At the SevenNet-l3i5 (machine-learned potential) level, SnPb3GeSi (space group Cm) shows a heat of formation of 0.24 eV atom⁻¹.
At the DFT (LDA) level, TiSn3S5Se3 (space group Pm) shows a heat of formation of -0.63 eV atom⁻¹.
At the hybrid DFT (HSE06) level, Sr4IrPd (space group C2/c) (remark: doubtful: it includes the strain energy of another functional's geometry) shows a heat of formation of -0.29 eV atom⁻¹.
At the PET-OMat-S (machine-learned potential) level, TiMn₂Sb (space group No. 225) shows a heat of formation of -0.24 eV atom⁻¹.
According to r²SCAN+D3(BJ)-ATM+SOC, BaYPt₂P₂ (space group No. 164) has a heat of formation of -1.37 eV atom⁻¹.
At the MACE-MPA-0 (machine-learned potential) level, PdRhRu12 (space group P2/m) shows a heat of formation of 0.13 eV atom⁻¹.
At the r²SCAN+rVV10 level, K₂LiAgTiS₄ (space group No. 1) (remark: doubtful: it includes the strain energy of another functional's geometry) shows a heat of formation of -1.28 eV atom⁻¹.
According to DFT-PBEsol, MgScGa (space group No. 62) has a heat of formation of -0.42 eV atom⁻¹.
At the PET-OMAD-S (machine-learned potential) level, NbMo2S5Se (space group Cm) (remark: doubtful: it includes the strain energy of another functional's geometry) shows a heat of formation of -1.00 eV atom⁻¹.
At the DFT (r2SCAN) level, Mg₂HgHf₃Ti₃Ag₃ (space group No. 35) shows a heat of formation of -0.09 eV atom⁻¹.
At the DFT-PBEsol level, Cr₂As (space group No. 129) (remark: doubtful) shows a heat of formation of -0.07 eV atom⁻¹.
At the DFT (r2SCAN) level, SrAuBi₂ (space group No. 129) shows a heat of formation of -0.53 eV atom⁻¹.
At the WC level, MgY₅Sc₄ (space group No. 123) (remark: doubtful: it includes the strain energy of another functional's geometry) shows a heat of formation of 0.03 eV atom⁻¹.
According to DFT (LDA), AuCu₄ (space group No. 71) (remark: doubtful: it includes the strain energy of another functional's geometry) has a heat of formation of 0.00 eV atom⁻¹.
At the r²SCAN+rVV10 level, Hf₃ZrNb₂V₂N₈ (space group No. 1) (remark: doubtful: it includes the strain energy of another functional's geometry) shows a heat of formation of -1.63 eV atom⁻¹.
At the BEEF-vdW level, In₃AsSSe₂ (space group No. 31) (remark: doubtful: it includes the strain energy of another functional's geometry) shows a heat of formation of -0.43 eV atom⁻¹.
According to vdW-DF2, BeP2 (space group C2/c) (remark: doubtful: it includes the strain energy of another functional's geometry) has a heat of formation of -0.41 eV atom⁻¹.
According to r²SCAN+SOC, LaRhGe (space group No. 12) (remark: doubtful: it includes the strain energy of another functional's geometry) has a heat of formation of -0.93 eV atom⁻¹.
According to SevenNet-0 (machine-learned potential), LaYSn₂Sb₂O₁₂ (space group No. 157) has a heat of formation of -2.15 eV atom⁻¹.
According to DFT (r2SCAN), Ag₇Cu (space group No. 65) has a heat of formation of 0.04 eV atom⁻¹.
According to PET-OMat-S (machine-learned potential), Pt₄NiPd₃Au₄Ga₄ (space group No. 107) has a heat of formation of -0.37 eV atom⁻¹.
At the DFT-PBEsol level, Al₄BN₄P (space group No. 8) shows a heat of formation of -0.94 eV atom⁻¹.
At the BEEF-vdW level, MnFe8Co3Ni4 (space group P4mm) (remark: doubtful: it includes the strain energy of another functional's geometry) shows a heat of formation of 0.03 eV atom⁻¹.
According to OFR2, BaIn₂Ga₂ (space group No. 139) (remark: doubtful: it includes the strain energy of another functional's geometry) has a heat of formation of -0.48 eV atom⁻¹.